DFT results

Formula	System	Theory	Remark	Arrhenius activation energy for reaction from the adsorbed state (250 °C) [eV]	log10 of the rate constant from the adsorbed state in s⁻¹ at 250 °C	log10 of the back-reaction rate constant in s⁻¹ at 250 °C	log10 γ (γ = reaction probability per collision) at 250 °C
amorphous SiO2 with 4.1 OH per nm²	reaction O-H* + HfCl4 → O-HfCl3* + HCl at a full inhibitor layer of dichlorodimethylsilane (bound by SiMe2Cl2 + H* → SiC2H6Cl* + HCl; 2.8 per nm²), less one molecule per cell,, 1.45 nm² cell, gas at 10 Pa	transition-state theory on optB88-vdW//r2SCAN+rVV10	not checked against measurements; one patch of a glass that a learned potential made; the slab has a lower form; with estimated vibrations	0.65	6.8	11.6	-1.6